{"compound": "LaRhAuSi2", "space_group": "I-4m2, no. 119", "system": "197Au Mössbauer spectrum", "method": "DFT (r2SCAN)", "Au quadrupole splitting [mm/s]": 0.12, "Vzz(Au) [×10²¹ V/m²]": 1.09, "Au quadrupolar asymmetry parameter ηQ": 0.00}